Mg2PtAg3 (P2/m) / r2SCAN meta-GGA / theoretical band gap: 0.00 eV
Cl$_3$RbSr (Pnma), (001) slab, 15.2 Å thick layer / HISS / theoretical band gap: 6.65 eV
Cu$_4$PdPt$_3$ (Im$\bar{3}$m) / HSE06 hybrid DFT / theoretical band gap: 0.00 eV
CrNb$_2$W$_2$ (C2/m) / HSE06 hybrid DFT / theoretical band gap: 0.00 eV
La$_2$S$_2$Te (Fddd) / DFT (PBEsol) / theoretical band gap: 1.14 eV
RuAl8, (100) film, about 13 Å thick ({110} on the underlying cubic axes) / HSE06 hybrid DFT / theoretical band gap: 0.00 eV
Al$_3$Cu$_4$W (P4/mmm), (110) slab, 9.7 Å thick layer / HSEsol / theoretical band gap: 0.00 eV
F$_6$MnTi (Fm$\bar{3}$m), (001) slab, 11.9 Å thick layer / HSE06 hybrid DFT / theoretical band gap: 3.95 eV
La$_3$RhSe$_2$ (I4/mmm), (100) slab, 8.5 Å thick layer / HSE06 hybrid DFT / theoretical band gap: 0.00 eV
AlGa$_4$La$_5$ (P4/mmm), (101) slab, 10.9 Å thick layer / HSE06 hybrid DFT / theoretical band gap: 0.00 eV
FrH$_2$Na (P4/nmm), (100) slab, 18.0 Å thick layer / MS-PBEl / theoretical band gap: 2.99 eV
CdHgMg$_3$SeTe$_4$ (Cm) / r2SCAN meta-GGA / theoretical band gap: 1.49 eV
H$_8$Mg$_4$PdPt (Cmmm) / HSE06 hybrid DFT / theoretical band gap: 0.00 eV
Ag$_3$CoCu$_3$Ru (P2/m) / HSE06 hybrid DFT / theoretical band gap: 0.00 eV
Ga$_3$Pt$_3$Sc (R$\bar{3}$) / r2SCAN meta-GGA / theoretical band gap: 0.00 eV
La$_4$O$_9$Sr$_3$ (R3) / EV93 / theoretical band gap: 3.65 eV